First-principles data

[r²SCAN] Ag3Cu3P2S8 (P1, No. 1): elastic stiffness constant C44 = 18.6 GPa, elastic stiffness constant C55 = 23.5 GPa, elastic stiffness constant C66 = 19.6 GPa, elastic stiffness constant C14 = 2.4 GPa, elastic stiffness constant C15 = 1.5 GPa, elastic stiffness constant C16 = 3.1 GPa